Ba₂AgAuSb₂ in P6̄m2, substitutional Ge impurity at the Sb site (GeSb) (next to 3 Ag), 1 in 8 by rVV10 → average DOS within approximately ±0.4 eV of the Fermi level 0.259 states/eV per atom
BaIn₂Sb in P4mm, substitutional Ge impurity at the In site (GeIn), 1 in 16 by hybrid DFT (HSE06) → average DOS within approximately ±0.4 eV of the Fermi level 0.278 states/eV per atom
SrPt4In in F-43m, Tl substituting for In, 1 in 4 by vdW-DF3-opt2 → average DOS within approximately ±0.4 eV of the Fermi level 0.393 states/eV per atom
In₂Ga₆N₇Sb in Pm, substitutional C impurity at the N site (CN) (site 5 of 7), 1 in 14 by DFT (r2SCAN) → average DOS within approximately ±0.4 eV of the Fermi level 0.074 states/eV per atom